First-principles data

- LaGaOSe2 (space group Pca21): r2SCAN+rVV10 magnetic moment 0.00 μB per atom
- β-Sr2SiO4 (space group P21/c): a learned potential, Reuss's bound at 300 K, on a structure that the potential relaxed and DFT didn't Reuss bulk modulus at 300 K by a learned potential 90.4 GPa
- intermetallic Mg₁₄CdAl (space group P6̄m2): r²SCAN formation energy -0.01 eV per atom
- Ag₄CdSi₂S₇ (space group Cc): DD-RSH-CAM with spin-orbit coupling calculated excess of the least direct gap over the band gap by DD-RSH-CAM 0.34 eV
- double perovskite Ba₂InTaO₆, gap: HSE06: the Bethe-Salpeter equation (on r2SCAN's bands, from HSE06's gap) photon energy of the first bright exciton (counted from HSE06's gap) 5.29 eV
- alpha-Zn₂V₂O₇: r2SCANh calculated least direct gap 3.87 eV, density 3.97 g/cm³, energy above competing phases -22 meV/atom
- calcium zirconium fluoride Ca₅Zr₃F₂₂ (space group P2₁2₁2): HSE06 calculated least direct gap 7.78 eV, calculated band gap with spin-orbit coupling 7.78 eV
- potassium gold arsenide K₅AuAs₂ (space group P6₃/mmc), neutral V_Au: r2SCAN+rVV10 change of the net moment by a vacancy 1 μB